First-principles data

amorphous InGaZnO4 with a low mass density of 5.24 g cm⁻³, O atom (bonded to 3 In; 3.19 Å from the defect) at an O vacancy holding one H (charge +1; as H on metal; the missing O was bonded to 1 In, 1 Ga and 1 Zn; nearest metals Zn at 1.9 Å, In at 2.2 Å, Zn at 2.7 Å, Ga at 2.9 Å and In at 3.2 Å) by r²SCAN (remark: such values missed their lab check; a learned potential made the glass) → quadrupole coupling C_Q of ¹⁷O -4.88 MHz, field-gradient asymmetry η 0.78
the second transition state in the aqueous cleavage of the In-N bond of In(OH)2(H2O)-NHIn(OH)2(H2O) (a cluster model of InN) by H2O2 (keeping its O-O bond), 3 further explicit waters, etchant at 1 mol/L, a path on which the metal first binds the new group; at this point: In-N breaks by ωB97M-V/SMD//B3LYP-D4 → In-N Wiberg bond order (bond to the leaving group) 0.13, intrinsic atomic orbital charge on the central In 1.55 e, intrinsic atomic orbital charge on the leaving N -1.01 e
pair of neutral Zr and Ba atoms in vacuum, lowest state found, referenced to the free atoms by scalar-relativistic PBE0 (remark: not checked against measurements) → interaction energy (0.8 Å apart) 636.8 eV, interaction energy (0.9 Å apart) 410.5 eV, interaction energy (1 Å apart) 273.8 eV, interaction energy (1.1 Å apart) 185.2 eV, interaction energy (1.2 Å apart) 125.8 eV, interaction energy (1.3 Å apart) 86.02 eV
β-Si3N4, As at the N position, 6h Wyckoff site, 3 Si neighbours, mean distance 1.74 Å by r2SCAN with HSE06 band edges (remark: such peaks were too low in GaN) → emission peak if radiative (electron capture at charge +2) 3.55 eV
a-InZnO (In:Zn = 1:3), O atom (bonded to 1 In and 4 Zn; 2.92 Å from the defect) at an O vacancy holding one H (charge +1; as H on metal; the missing O was bonded to 2 In and 2 Zn; nearest metals Zn at 1.8 Å, In at 2.2 Å, In at 2.4 Å, Zn at 2.6 Å and Zn at 3.0 Å) by LAK on r2SCAN geometries (remark: such values missed their lab check; a learned potential made the glass) → quadrupole coupling C_Q of ¹⁷O 2.18 MHz
gas-phase reaction CoCp(cod) + H2 → CoH(cod) + CpH, cod: 1,5-cyclooctadiene by transition-state theory on r2SCAN-D4//PBE0-D3(BJ) (remark: not checked against measurements; the saddle lies below the separated products; a ground state's spin is unsure; the products need a change of spin; oxidative addition wasn't searched) → log10 of the rate per molecule in s⁻¹ under 100 Pa of the co-reactant (200 °C) -19.4, log10 of the rate per molecule in s⁻¹ under 100 Pa of the co-reactant (300 °C) -15.2, log10 of the rate per molecule in s⁻¹ under 100 Pa of the co-reactant (400 °C) -12.3
gas-phase dissociation BMe(NMe2) → B(NMe2) + CH3 by r2SCAN-D4//ωB97X-D3(BJ) (remark: not checked against measurements) → bond dissociation energy at 0 K 3.09 eV
aqueous oxidation of the Si-Si bond of SiH2(OH)-SiH2CH3 (a cluster model of carbon-doped silicon) by peracetic acid, 1 M etchant, +3 explicit H2O, multi-step oxidation by B3LYP-D4/C-PCM (remark: this method missed its lab check) → Gibbs energy rise at 25 °C (between the two points that set ωB97M-V's barrier) 61.4 kJ/mol
hydroxylated α-cristobalite SiO2(101) (single silanols, 4.9 OH/nm²), band of the O-H stretch of weakly hydrogen-bonded OH bonded to Si (one mode per cell) at the reacting site after the step O-MoCl4* + H2O → O-MoCl3(OH)* + HCl (earlier: MoCl5 binds at O-H and loses Cl as HCl), 1.6 nm² supercell by GGA-PBEsol (remark: not checked against measurements; the product may have lower forms) → infrared intensity (per cell, field normal to the surface) 120 km/mol
MoS2 (monolayer), recoil ejection of S from the surface, momentum imparted along the outward normal to the topmost atom, S, held to the surface by 3 S-Mo bonds, 1.40 nm² surface cell at 0 K by r2SCAN+rVV10 on r2SCAN geometries (remark: not checked against measurements) → frozen-atom removal energy (to take neutral S far away with every atom frozen) 6.25 eV
(Zn, Ta) co-doped anatase TiO2 (2 Zn_Ti + 4 Ta_Ti in 12 f.u.), lowest-energy configuration found, relaxed to zero stress, space group P-1 by DD-PBE0 on r2SCAN+rVV10 geometries (remark: not checked against measurements) → theoretical band gap 4.25 eV
cubic Ni-Al compound NiAl [Pm-3m], neutral Al vacancy, chemical-potential range limited by precipitation of the pure elements or by vacancies forming spontaneously, without other compounds as competing phases by r²SCAN (remark: not checked against measurements; the vacancy reconstructs) → formation energy (Ni-rich) 0.96 eV, formation energy (Al-rich) 2.01 eV
amorphous In-Ga-Zn oxide (In:Ga:Zn = 1:3:2), O atom (bonded to 3 Ga; 2.56 Å from the defect) at interstitial H (charge -1; as H on metal; nearest metals Ga at 1.5 Å, Zn at 2.6 Å, Ga at 3.0 Å, Ga at 3.0 Å and Ga at 3.1 Å) by r²SCAN (remark: not checked against measurements; a learned potential made the glass; usually not the lowest form at this charge; without the cell's charged background, about 0.2 eV higher per unit of positive charge; with the core hole its sign may differ) → initial-state O 1s binding-energy shift (relative to its element's mean in the defect-free film) 0.18 eV, initial-state O 1s binding-energy shift (relative to the same atom without the defect) -0.85 eV
gas-phase oxidative addition NbCp(CO)3 + NH3 → NbH(NH2)Cp(CO)3 by PW6B95-D3(BJ)//ωB97X-D3(BJ) (remark: the same calculation in ωB97M-V missed its lab check on activation energies) → activation enthalpy at 298 K (from separated reactants, singlet path) 29.8 kJ/mol
barium-doped tetragonal HfO2 (space group P42/nmc) with Ba on 3.12% of its cation sites and compensating vacancies on 1.56% of its O sites, on a (111) polar-phase template at +1% epitaxial strain, in its own energetically favored orientation, one Hf31BaO63 quasirandom configuration by r2SCAN+rVV10 (remark: the tetragonal cell is distorted, and is tetragonal only on average) → effective coordination number of Ba 8.5, mean bond length of Ba 2.638 Å, effective coordination number of Hf 6.8, mean bond length of Hf 2.142 Å, effective coordination number of O 3.4, mean bond length of O 2.146 Å
near-interface O dangling-bond defect (O bonded to two Hf) with additional H in a-HfO2/monolayer WSe2, within non-crystalline HfO2, 1.6 Å from interface no. 1 by r2SCAN+rVV10 (remark: one site in one model; a lower structure may be missing; not checked against measurements) → binding energy (positive if bound) relative to interstitial H 5.3 Å into the amorphous HfO2 (Fermi level at the VBM of monolayer WSe2) 1.25 eV, binding energy (positive if bound) relative to interstitial H 5.3 Å into the amorphous HfO2 (Fermi level at mid-gap of monolayer WSe2) 1.25 eV, binding energy (positive if bound) relative to interstitial H 5.3 Å into the amorphous HfO2 (Fermi level at the CBM of monolayer WSe2) 0.97 eV
gas-phase EI fragmentation pathway PH2I + e⁻ → PHI + H⁺ + 2e⁻ by B2GP-PLYP-D3(BJ)//ωB97X-D3(BJ) (remark: not checked against measurements) → thermochemical threshold energy at 0 K 16.74 eV
rutile TiO2 with 2 Al for Ti and 1 O vacancy in 16 formula units, lowest arrangement found, (101) film at +1% biaxial strain, space group P1, the ideal rutile cell's axes by GGA-PBEsol (remark: not checked against measurements; the rutile cell can't hold a distortion that may lower it; for one orientation of the dopants) → lattice constant a 4.605 Å, lattice constant b 4.626 Å, lattice constant c 2.927 Å, volume per formula unit 31.17 Å³, largest deviation of a cell angle from 90° 1.1 degrees
Al-doped rutile TiO2 with 2 Al replacing Ti and 1 O vacancy per 8 formula units, most stable structure found, P1 symmetry, monodomain (101) film epitaxially constrained to IrO2, axes referred to ideal rutile, evaluated at fixed strain and 0 K by GGA-PBEsol (remark: the same calculation in r2SCAN+rVV10 missed its lab check; undoped rutile TiO2 comes out much too soft) → lowest principal static permittivity 28.7, middle principal static permittivity 30.6, highest principal static permittivity 80.1
a parallel bilayer of InSe in AbbA AbbA stacking, at -2% biaxial strain, sites lettered from the bottom, anions in capitals by optB86b-vdW (remark: not checked against measurements; sensitive to the choice of valence shells) → energy relative to AbbA BccB stacking 83.11 meV per unit cell, interlayer spacing between the facing atomic planes 3.753 Å
Al2O3 (aluminum oxide), aluminum recoil atom, corundum structure, PKA coordinated by 6 O, 190-atom supercell at 0 K, recoil direction [1 -0.81 -0.19 -0.49], 39° from the direction to a bonded neighbor, impact parameter 0.7 Å with the Al atom 3.1 Å ahead by r2SCAN molecular dynamics (remark: not checked against measurements) → energy stored in the relaxed damage (after a recoil of 56.3 eV) 7.36 eV, energy stored in the relaxed damage (after a recoil of 61.6 eV) 7.38 eV
first intermediate in the aqueous cleavage of the Si-H bond of Si-H at a corner of a ten-atom cage cut from silicon and capped with H, as on a (111) face (a cluster model of silicon) by F⁻, 3 further explicit waters, etchant at 1 mol/L, associative path; at this point: adduct by ωB97M-V/SMD//B3LYP-D4 → Si-H Wiberg bond order (bond to the leaving group) 0.91, intrinsic atomic orbital charge on the central Si 0.32 e, intrinsic atomic orbital charge on the leaving H -0.13 e, Si-F Wiberg bond order (new bond) 0.22
native oxide of molybdenum, modeled as amorphous MoO3 with 4.1 OH per nm², reaction O-H* + HfCp(OMe)3 → O-Hf(OMe)3* + CpH (HfCp(OMe)3 = (cyclopentadienyl)trimethoxohafnium), 10 Pa gas pressure, 1.46 nm² cell by transition-state theory on optB88-vdW//r2SCAN+rVV10 (remark: r2SCAN+rVV10 missed its lab check on sticking probabilities; includes a rearrangement of the surface; one patch of a glass that a learned potential made; with estimated vibrations) → log10 of the rate constant of the reaction from the adsorbed state in s⁻¹ (250 °C) 5.8
monoclinic HfO2 [P21/c], S on O's site, threefold O site, neutral, S relaxed off the site, 1e20 defects/cm³ by r2SCAN + T-matrix and Boltzmann transport (remark: this method missed its lab check; the host's anharmonic force constants fit less well than usual) → mean phonon-defect scattering rate from the mass change alone (1.5 THz) 0.011 ns⁻¹, mean phonon-defect scattering rate from the mass change alone (2 THz) 0.034 ns⁻¹, mean phonon-defect scattering rate from the mass change alone (3 THz) 0.26 ns⁻¹, mean phonon-defect scattering rate from the mass change alone (4 THz) 2.5 ns⁻¹, mean phonon-defect scattering rate from the mass change alone (6 THz) 16 ns⁻¹, mean phonon-defect scattering rate from the mass change alone (8 THz) 28 ns⁻¹